Simulation summary

* FeNiAl2 in Fm-3m, No. 225: r²SCAN volume-normalized absorption cross section of a small nanosphere in water (400–700 nm) 22 μm²/μm³, volume-normalized absorption cross section of a small nanosphere in water (700–1350 nm) 4.6 μm²/μm³
* MgV4Rh5 in P4/mmm: r²SCAN volume-normalized absorption cross section of a small nanosphere in water (400–700 nm) 9.4 μm²/μm³, volume-normalized absorption cross section of a small nanosphere in water (700–1350 nm) 3.2 μm²/μm³
* Nb5CrRu4 in P4/mmm, No. 123: r²SCAN volume-normalized absorption cross section of a small nanosphere in water (400–700 nm) 8.3 μm²/μm³, volume-normalized absorption cross section of a small nanosphere in water (700–1350 nm) 3.5 μm²/μm³
* TaNiRh2 in P4/mmm: r²SCAN volume-normalized absorption cross section of a small nanosphere in water (400–700 nm) 6.5 μm²/μm³, volume-normalized absorption cross section of a small nanosphere in water (700–1350 nm) 2.7 μm²/μm³
* CrRh2Ir5 in I4/mmm, No. 139: r²SCAN volume-normalized absorption cross section of a small nanosphere in water (400–700 nm) 7.2 μm²/μm³, volume-normalized absorption cross section of a small nanosphere in water (700–1350 nm) 2.2 μm²/μm³
* La2PdPt3Sn4 in P-4m2: r²SCAN volume-normalized absorption cross section of a small nanosphere in water (400–700 nm) 22 μm²/μm³, volume-normalized absorption cross section of a small nanosphere in water (700–1350 nm) 7.2 μm²/μm³
* Mg6AgGa5 in Cmmm: r²SCAN volume-normalized absorption cross section of a small nanosphere in water (400–700 nm) 9.4 μm²/μm³, volume-normalized absorption cross section of a small nanosphere in water (700–1350 nm) 1.5 μm²/μm³
* WNi2Ir2 in C2/m, No. 12: r²SCAN volume-normalized absorption cross section of a small nanosphere in water (400–700 nm) 8.0 μm²/μm³, volume-normalized absorption cross section of a small nanosphere in water (700–1350 nm) 3.5 μm²/μm³
* MnNi5Si in P4/mmm, No. 123: r²SCAN volume-normalized absorption cross section of a small nanosphere in water (400–700 nm) 14 μm²/μm³, volume-normalized absorption cross section of a small nanosphere in water (700–1350 nm) 4.6 μm²/μm³
* Ba6Cd2In in Fmmm, No. 69: r²SCAN volume-normalized absorption cross section of a small nanosphere in water (400–700 nm) 41 μm²/μm³, volume-normalized absorption cross section of a small nanosphere in water (700–1350 nm) 8.9 μm²/μm³
* Ca2Au3Ga4Sn in P-4m2, No. 115: r²SCAN volume-normalized absorption cross section of a small nanosphere in water (400–700 nm) 17 μm²/μm³, volume-normalized absorption cross section of a small nanosphere in water (700–1350 nm) 6.3 μm²/μm³
* Zr5Fe4Ir in P4/mmm, No. 123: r²SCAN volume-normalized absorption cross section of a small nanosphere in water (400–700 nm) 13 μm²/μm³, volume-normalized absorption cross section of a small nanosphere in water (700–1350 nm) 5.7 μm²/μm³
* HfRu4Sn3 in I4/mmm: r²SCAN volume-normalized absorption cross section of a small nanosphere in water (400–700 nm) 9.6 μm²/μm³, volume-normalized absorption cross section of a small nanosphere in water (700–1350 nm) 4.3 μm²/μm³
* TaFe4Sn in F-43m, No. 216: r²SCAN volume-normalized absorption cross section of a small nanosphere in water (400–700 nm) 12 μm²/μm³, volume-normalized absorption cross section of a small nanosphere in water (700–1350 nm) 3.4 μm²/μm³
* La2Ni2Ga in C2/c, No. 15: r²SCAN volume-normalized absorption cross section of a small nanosphere in water (400–700 nm) 14 μm²/μm³, volume-normalized absorption cross section of a small nanosphere in water (700–1350 nm) 4.4 μm²/μm³
* Ca3Ir4Ga7 in C2/m, No. 12: r²SCAN volume-normalized absorption cross section of a small nanosphere in water (400–700 nm) 18 μm²/μm³, volume-normalized absorption cross section of a small nanosphere in water (700–1350 nm) 4.8 μm²/μm³
* Na4ZnCr3O8 in R-3m: r2SCAN+U volume-normalized absorption cross section of a small nanosphere in water (400–700 nm) 1.4 μm²/μm³, volume-normalized absorption cross section of a small nanosphere in water (700–1350 nm) 2.4 μm²/μm³
* HfZr2IrAg2Al3 in Amm2, No. 38: r²SCAN volume-normalized absorption cross section of a small nanosphere in water (400–700 nm) 16 μm²/μm³, volume-normalized absorption cross section of a small nanosphere in water (700–1350 nm) 5.4 μm²/μm³
* Rh2CrSi in I4/mmm: r²SCAN volume-normalized absorption cross section of a small nanosphere in water (400–700 nm) 8.8 μm²/μm³, volume-normalized absorption cross section of a small nanosphere in water (700–1350 nm) 2.0 μm²/μm³
* MgNi2Zn2 in P4/mbm, No. 127: r²SCAN volume-normalized absorption cross section of a small nanosphere in water (400–700 nm) 19 μm²/μm³, volume-normalized absorption cross section of a small nanosphere in water (700–1350 nm) 5.3 μm²/μm³
* YAgPb in P-62m, No. 189: r²SCAN volume-normalized absorption cross section of a small nanosphere in water (400–700 nm) 11 μm²/μm³, volume-normalized absorption cross section of a small nanosphere in water (700–1350 nm) 3.8 μm²/μm³
* Mn5B6 in Cmmm: r²SCAN volume-normalized absorption cross section of a small nanosphere in water (400–700 nm) 15 μm²/μm³, volume-normalized absorption cross section of a small nanosphere in water (700–1350 nm) 5.4 μm²/μm³
* MgZrCoPt in F-43m, No. 216: r²SCAN volume-normalized absorption cross section of a small nanosphere in water (400–700 nm) 13 μm²/μm³, volume-normalized absorption cross section of a small nanosphere in water (700–1350 nm) 6.4 μm²/μm³
* CeAuIn in P-62m, No. 189: r²SCAN volume-normalized absorption cross section of a small nanosphere in water (400–700 nm) 16 μm²/μm³, volume-normalized absorption cross section of a small nanosphere in water (700–1350 nm) 4.3 μm²/μm³